First-principles data

According to HSE06, a pair made of Al on a lattice site and Au on a lattice site in silicon (charge +1, spin 1/2, about Cs symmetry, nucleus: Si with 3 Si at 2.33 to 2.37 Å and 1 Au at 2.45 Å, 4.12 Å from the atom with the most spin, mean of 2 alike) (remark: rough, as it's sensitive to the k-mesh; the isotropic part lacks core polarization) has a ²⁹Si A-tensor principal component of least magnitude of -3.23 MHz, a ²⁹Si principal hyperfine coupling constant (intermediate in magnitude) of -4.43 MHz and a ²⁹Si principal hyperfine coupling constant of largest magnitude of -31.8 MHz.
According to HSE06, a substitutional B impurity at the C site in 4H-silicon carbide (P6_3mc, No. 186) (4H polytype, charge 0, spin 1/2, on the quasi-cubic site of C, about C1 symmetry, nucleus: Si with 4 C at 1.88 to 1.90 Å, 4.77 Å from the atom with the most spin, mean of 2 alike) (remark: rough, as it's sensitive to the k-mesh; the isotropic part lacks core polarization) has a ²⁹Si A-tensor principal component of least magnitude of 1.11 MHz, a ²⁹Si principal hyperfine coupling constant (intermediate in magnitude) of 11.1 MHz and a ²⁹Si principal hyperfine coupling constant of largest magnitude of 11.6 MHz.
At the HSE06 level, a pair made of a substitutional Mg impurity at the Si site and a substitutional N impurity at the O site in α-quartz silica (P3_221, No. 154) (charge 0, spin 1/2, about C1 symmetry, nucleus: Si with 4 O at 1.60 to 1.71 Å, 2.87 Å from the atom with the most spin) (remark: the isotropic part lacks core polarization) shows a ²⁹Si A-tensor principal component of least magnitude of -1.48 MHz, a ²⁹Si principal hyperfine coupling constant (intermediate in magnitude) of -1.94 MHz and a ²⁹Si principal hyperfine coupling constant of largest magnitude of -7.99 MHz.
According to HSE06, a N-on-Si antisite in beta-silicon nitride (P6_3/m, No. 176) (charge -2, spin 1/2, about C1 symmetry, nucleus: Si with 4 N at 1.71 to 1.74 Å, 2.52 Å from the atom with the most spin) (remark: the isotropic part lacks core polarization) has a ²⁹Si A-tensor principal component of least magnitude of -46.1 MHz, a ²⁹Si principal hyperfine coupling constant (intermediate in magnitude) of -46.9 MHz and a ²⁹Si principal hyperfine coupling constant of largest magnitude of -56.7 MHz.
At the HSE06 level, a pair made of a N vacancy defect and the H interstitial in sinoite (disilicon dinitride oxide) (charge -1, spin 1/2, about C1 symmetry, nucleus: Si with 1 H at 1.54 Å, 1 O at 1.66 Å and 2 N at 1.78 to 1.81 Å, with the most spin) (remark: this charge is never the stable one; the isotropic part lacks core polarization) shows a ²⁹Si A-tensor principal component of least magnitude of -305 MHz, a ²⁹Si principal hyperfine coupling constant (intermediate in magnitude) of -311 MHz and a ²⁹Si principal hyperfine coupling constant of largest magnitude of -381 MHz.